## BN (space group P63/mmc)
HSE06 results
calculated band gap Eg: 5.6 eV
expt.: band gap = 6.0 eV (hexagonal (α-BN), approximate)